Simulation summary

MgAgAu4 [C2/m], (001) surface, ending in MgAu2 over AgAu2 by r²SCAN => work function 4.53 eV
SnGa3Rh2Ca2 (0 0 1) [No. 8], Sn termination above CaRh by r²SCAN => work function 4.25 eV
Al5Ni2Ba (0 1 1) [No. 71], Al termination above Ni by r²SCAN => work function 4.25 eV
Au5Ba (10-10) [No. 191], a half-occupied layer of Au termination above 2 Au by r²SCAN => work function 4.83 eV
Al20Cr2Y (1 0 0) [No. 227], Y (out of YAl4) termination above 4 Al by r²SCAN => work function 3.73 eV
InMn3C (1 1 1) [No. 221], a half-occupied layer of C termination above Mn3In by r²SCAN => work function 4.53 eV
Co5Ti3B2 (1 1 0) [No. 127], a half-occupied layer of Ti termination above TiCo2 by r²SCAN => work function 3.74 eV
Rh4Mg (1 1 0) [No. 87], a half-occupied layer of Mg termination above Rh by r²SCAN => work function 3.74 eV
Pt2Hf2Mg (1 0 0) [No. 127], Pt termination above Hf by r²SCAN => work function 4.29 eV
Bi2RhZr6 (0001) [No. 189], Zr3Rh termination above Zr3Bi2 by r²SCAN => work function 3.42 eV
Pd5ScS (1 0 0) [No. 123], Pd3S termination above ScPd2 by r²SCAN => work function 4.72 eV
Al5Rh6Mg (0 1 1) [No. 71], Rh termination above Al, Rh, Al and Rh by r²SCAN => work function 4.18 eV
double perovskite IrNiLa2O6 (0 0 1), 2 O termination above NiIr by r²SCAN => work function 5.11 eV
CrSi2-type NbGe2 (10-10), a half-occupied layer of Ge termination above Nb by r²SCAN => work function 4.36 eV
Fe2AuAl3 [P4/mmm], (101) surface, ending in Fe over Fe by r²SCAN => work function 4.40 eV
Ta9Ni2S6 (10-10) [No. 189], a half-occupied layer of TaS2 termination above Ta by r²SCAN => work function 4.21 eV
IrCoTaMg (1 1 0) [No. 216], IrCoTaMg termination above IrCoTaMg by r²SCAN => work function 4.52 eV
Pd2YSi2 (0 0 1) [No. 139], Y termination above Si by r²SCAN => work function 2.89 eV
AuAgBa2P2 (0001) [No. 187], a half-occupied layer of Ba termination above AgP by r2SCAN+rVV10 => work function 1.62 eV
cubic Laves phase Ir2Sc (1 0 0), 2 Ir termination above Sc by r²SCAN => work function 4.87 eV
Ca2Sr2SbAsO (1 0 0) [No. 107], Ca2Sr2SbAsO termination above Ca2Sr2SbAsO by r2SCAN+rVV10 => work function 2.96 eV
Pt4Ca2Ge3Si (0 0 1) [No. 115], Ge termination above 2 Pt by r²SCAN => work function 4.47 eV
Cu3Bi2O8 (0 1 0) [No. 14], Bi termination above O by r²SCAN => work function 4.21 eV
Al2Rh4NiFe (1 0 1) [No. 123], a half-occupied layer of Rh termination above 2 Al by r²SCAN => work function 4.46 eV